| formula | symmetry | system | method | remark | defect formation energy [eV] |
|---|---|---|---|---|---|
| orthorhombic SnZnSe<sub>2</sub> | Pmmn | O<sub>i</sub><sup>0</sup>, 32-atom simulation cell, with respect to the elemental phases | MACE-MPA-0 (machine-learned potential) | - | -0.90 |
| tetragonal V<sub>7</sub>Ge | I4/mmm | v<sub>Ge</sub><sup>0</sup>, Ge-rich limit, 32-atom supercell | LDA | doubtful: it includes the strain energy of another functional's geometry | 4.29 |